Computed values

crystal  symmetry  theory  surface energy [J/m²]
HfIn(02-21) surface  R-3m, rhombohedral  r2SCAN  1.20